First-principles data

formula & case & theory & remark & q(E_F = E_VBM), Si0.75Ge0.25 [e] & stable charge state at the CBM of Si0.75Ge0.25 [e] \\
\hline
interstitial H near the interface of pseudomorphic Si on Si0.75Ge0.25(001) & 6.8 Å into the Si from interface 1, bonded to 2 Si at charge +1, bonded to 1 Si at charge -1 & HSE06 & one site in one model; shallow levels aren't counted; its depth differs with its charge & 1 & -1 \\